First-principles data

trigonal sodium europium molybdate (P-3m1) by r2SCAN (remark: the magnetic order is undecided) → highest magnetic moment on any atom 5.91 Bohr magnetons, magnetic polarization J 0.34 T, lowest energy among non-FM spin configurations, referenced to FM 0.0 meV per magnetic atom
tetragonal Ga1 O6 Os1 Sr2 (P4/mmm) by r2SCAN → calculated density 7.34 g/cm³, energy above the convex hull of competing phases 15 meV/atom, cohesive energy (E_coh) 5.44 eV per atom
tetragonal Ba8 Bi4 H2 O1 (I4/mmm) by r2SCAN+rVV10 → ΔH_f -1.36 eV per atom
AsH3 (P213) by r2SCAN+D4 → ΔH_f 0.08 eV per atom